First-principles data

Y3AgN in Cmcm by r2SCAN (remark: the magnetic order is undecided) => largest atomic magnetic moment 0.16 μ_B, saturation magnetic polarisation J_s 0.14 T, abs(P(E_F)) 15 %
Fe3Si2 in R-3m by r2SCAN => largest atomic magnetic moment 2.21 μ_B, saturation magnetic polarisation J_s 0.00 T, abs(P(E_F)) 0.00 %, E(lowest non-FM order) − E(FM) -34 meV per magnetic atom